Simulation summary

Formula & Space group & Case & Functional & Remark & Result \\
\hline
zinc- and tungsten-codoped wurtzite GaN, with 25% and 8.33% of cation sites occupied, respectively & - & stress-free, one quasi-random Ga32Zn12W4N48 cell, lowest unconstrained path found for polarization reversal in 48 formula units & PBEsol & not checked against measurements & activation barrier for ferroelectric switching 98.1 meV per formula unit \\
alpha-TeO2 & P41212 & vanadium (V, which isn't a vacancy) on Te's site & r²SCAN & - & distance between V and its nearest neighbor O in the -3 charge state 1.91 angstrom; V dopant offset from the lattice site at q = -3 0.07 angstrom \\
otherwise H-passivated (110) surface of Si & - & band of the Si-H stretch of SiH bonded to three Si (2 modes per cell) beside the reacting site before the step SiH2Cl2(g) → SiH2Cl* + Cl* (at two bonded surface atoms (bare Ge and bare Ge)), 1.3 nm² cell & rev-vdW-DF2 & not checked against measurements & infrared band strength per cell for out-of-plane polarisation 25 km/mol \\
a-InGaZnO$_4$ surface at a coverage of 6.9 OH/nm² & - & band of the rock of CH3 bonded to C (mixed with the C-C stretch of CH3 bonded to C; the 3rd highest in wavenumber of 3 such; 2 modes per cell) at the reacting site before the step O-SiH2(NHtBu)* + H2O → O-SiH2(OH)* + tBuNH2 (earlier: SiH2(NHtBu)2 binds at O-H and loses NHtBu as tBuNH2), 1.2 nm² cell & r²SCAN+rVV10 & such values missed their lab check in r2SCAN+rVV10; one small patch, and a learned potential made the glass & min. harmonic freq. in the band 938 cm⁻¹; ν̃_harm of the band's highest-wavenumber component 966 cm⁻¹ \\
α-cristobalite SiO$_2$(101) at a single-silanol coverage of 4.9 groups/nm² & - & etch step (*O)SiF3 + H2O(g) + H2O(g) → *OH + H2O(g) + SiF3(OH)(g) (H2O breaking the last Si-O back bond, with a second H2O as the proton's relay; once the site has reacted with 2 HF), 1.63 nm² cell & RPBE//r²SCAN+rVV10 & not checked against measurements & simultaneous adsorption energy of both reactant molecules (below zero when bound) -0.40 eV; reaction energy from separated reactants to separated products -0.14 eV; reaction energy before product desorption (relative to isolated reactants) -0.43 eV; ΔE$_{des}$ for removal of both gas-phase products 0.29 eV \\
GaF$_3$(01-12) (6-fold coordinated site) & - & reaction Ga* + F* + HNMe2(g) → Ga(NMe2)* + HF(g) at a top Ga atom (originally bonded to 6 F), 2.01 nm² cell & rev-vdW-DF2//r²SCAN+rVV10 & not checked against measurements; a state may be metastable & ΔE$_{rxn}$ for the ligand-uptake step 0.15 eV \\
As DB (AsGaIn back-bonded) near Al$_2$O$_3$/In$_{0.5}$Ga$_{0.5}$As(001) with As termination & - & 1.4 Å into the In0.5Ga0.5As from interface 2, the lower As-terminated (001) face of In0.5Ga0.5As against Al2O3, total charge 0, reaction: among the atoms of As-H + HF, a step that breaks As-H, As-H and Al-F and forms As-F and H-H & HSE06 & one path at one site in one model; an end point may not be fully relaxed; the path dips below its end; not checked against measurements & reaction energy 2.19 eV \\
T-phase (P42/nmc) HfO$_2$ (101) film with 6 layers of metal ions and vacuum on both sides & - & indexed on a 3.6 × 3.6 × 5.2 Å cell, with 2 H2O taken up on each face, doped with 1 La for Hf and 1 interstitial H per 45 Å² cell, dopants in the outermost cation layer at the face with the lower vacuum level before doping & r²SCAN on r²SCAN+rVV10 geometries & the same calculation in r2SCAN+rVV10 missed its lab check; includes the doped film's leaving its phase & energy change on moving La from the middle of the film to the given site (negative if favorable) -1.838 eV per La \\
bare Ir(111) & - & band of the twist of CH2 bonded to two C (mixed with the bend of CH bonded to two C and Ru; wag of CH2 bonded to C and Ir; the lower in wavenumber of 2 such; one mode per cell) at the reacting site after the step Ru(EtCp)2 → C14H17Ru* + H* (Ru(EtCp)2 dissociates at a C-H bond of an ethyl's CH3), 1.0 nm² cell & rev-vdW-DF2 & such values missed their lab check in r2SCAN+rVV10; the product may have lower forms & harm. freq. 1056 cm⁻¹ \\
isolated Bi adatom on H-terminated 4H-SiC(0001) (one H per topmost Si) & - & unreacted with the surface & PBEsol & the same calculation in r2SCAN+rVV10 missed its lab check; rests on an intact structure that is metastable against reacting with the surface & energy released on adsorbing a free atom from vacuum (positive if exothermic) 0.07 eV \\
SiH(NMe2)3 adsorbed on a free monolayer of WSe2 & - & coverage 0.66 per nm², intact & r²SCAN+rVV10 & not checked against measurements & E$_{ads}$ (negative for stable adsorption) -0.60 eV \\
monoclinic HfO$_2$(001) hydroxylated to 7.6 bridged OH groups/nm² & - & C atom (in C11H24N3Zr; bonded to H and 2 C; one of 4 alike) of reacted ZrCp(NMe2)3 (turned into C11H24N3Zr (with H from the slab, on Hf and O)), coverage 0.95 per nm² & HSE06 ΔSCF on r²SCAN+rVV10 geometries & its lab check passed, but had no case like this; other products may be lower & E$_B$(C 1s) (adsorbate-free surface E$_{vac}$ = 0, calibrated to one experimental line) 288.65 eV \\